According to an independent-particle absorption spectrum (r²SCAN, shifted to HSE06's gap), β-Mg3As2 (space group P-3m1) has a high-frequency dielectric constant ε_∞ in the independent-particle approximation of 9.10, a static birefringence Δn (IPA) of 0.131, a static refractive index in the independent-particle approximation of 3.02, a variation of the optical absorption onset with polarisation of 0.49 eV and a calculated optical absorption edge minus bandgap of 0.58 eV.

According to r²SCAN with independent particles and HSE06's gap, triclinic Ge4Hg3O12Rb6 (space group P1) has a high-frequency dielectric constant ε_∞ in the independent-particle approximation of 3.47, a ν_d of 15.4, a variation of the optical absorption onset with polarisation of 0.42 eV and an absorption coefficient at 589 nm of 0.00 per μm.

According to r²SCAN+rVV10 with independent particles and r²SCAN+rVV10's gap, Sr2SiAs2F2 (space group P-4m2) has a high-frequency dielectric constant ε_∞ in the independent-particle approximation of 8.29.

According to r²SCAN+rVV10 with independent particles and r²SCAN+rVV10's gap, orthorhombic AgAsRb2 (space group Cmcm) has a high-frequency dielectric constant ε_∞ in the independent-particle approximation of 6.97 and a variation of the optical absorption onset with polarisation of 0.32 eV.

According to an independent-particle absorption spectrum (r²SCAN, shifted to HSE06's gap), orthorhombic Pt3S8Ta2 (space group Pbam) has a high-frequency dielectric constant ε_∞ in the independent-particle approximation of 10.76, a static birefringence Δn (IPA) of 0.160, a static refractive index in the independent-particle approximation of 3.28, a variation of the optical absorption onset with polarisation of 0.20 eV and a calculated optical absorption edge minus bandgap of 0.22 eV.

At the r²SCAN with independent particles and LDA's gap level, orthorhombic Mg2S4Zr (space group Cmmm) (gap: own, wavelength: 589, thickness: 500) shows a high-frequency dielectric constant ε_∞ in the independent-particle approximation of 7.64.

According to r²SCAN+rVV10 with independent particles and HSE06's gap, Sb2SiS4F4 (space group C2) has a high-frequency dielectric constant ε_∞ in the independent-particle approximation of 5.51, a variation of the optical absorption onset with polarisation of 0.70 eV, a theoretical maximum solar cell efficiency for a film 500 nm thick of 4.2 % and an absorption coefficient at 589 nm of 0.00 per μm.

According to r²SCAN with independent particles and G0W0's gap, orthorhombic Al2Se4Sr (space group Cccm) has a high-frequency dielectric constant ε_∞ in the independent-particle approximation of 4.72, a ν_d of 23.4, a variation of the optical absorption onset with polarisation of 0.10 eV and an absorption coefficient at 230 nm of 9.62 per μm.

According to r²SCAN with independent particles and HSE06's gap, tetragonal Ag2KPS4 (space group I-42m) (gap: HSE06, wavelength: 589, thickness: 500) has a high-frequency dielectric constant ε_∞ in the independent-particle approximation of 5.28.

According to r²SCAN+rVV10 with independent particles and r²SCAN+rVV10's gap, monoclinic AsISe (space group P21/c) has a high-frequency dielectric constant ε_∞ in the independent-particle approximation of 10.34 and a variation of the optical absorption onset with polarisation of 0.27 eV.

According to r²SCAN+rVV10 with independent particles and HSE06's gap, orthorhombic potassium sulfide (space group Pnma) has a high-frequency dielectric constant ε_∞ in the independent-particle approximation of 3.34, a ν_d of 16.1, a variation of the optical absorption onset with polarisation of 0.19 eV and an absorption coefficient at 589 nm of 0.00 per μm.

According to r²SCAN with independent particles and G0W0's gap, tetragonal H4La3N3Sr2 (space group I4/mmm) has a high-frequency dielectric constant ε_∞ in the independent-particle approximation of 6.76.

At the r²SCAN+rVV10 with independent particles and HSE06's gap level, SiBr2Cl4 (space group P1) shows a high-frequency dielectric constant ε_∞ in the independent-particle approximation of 3.66, a theoretical maximum solar cell efficiency for a film 500 nm thick of 16.6 % and an absorption coefficient at 589 nm of 0.00 per μm.

According to r²SCAN with independent particles and HSE06's gap, orthorhombic FNb3O7 (space group Cmm2) has a high-frequency dielectric constant ε_∞ in the independent-particle approximation of 4.42, a ν_d of 21.1, a variation of the optical absorption onset with polarisation of 0.11 eV and an absorption coefficient at 589 nm of 0.00 per μm.

At the r²SCAN+rVV10 with independent particles and r²SCAN+rVV10's gap level, tetragonal KMgSb (space group P4/nmm) shows a high-frequency dielectric constant ε_∞ in the independent-particle approximation of 7.46 and a variation of the optical absorption onset with polarisation of 0.42 eV.

At the r²SCAN with independent particles and HSE06's gap level, cubic F3Sn (space group Fm-3m) shows a high-frequency dielectric constant ε_∞ in the independent-particle approximation of 2.39, a ν_d of 19.6, a variation of the optical absorption onset with polarisation of 0.00 eV, a theoretical maximum solar cell efficiency for a film 500 nm thick of 0.0 % and an absorption coefficient at 589 nm of 0.00 per μm.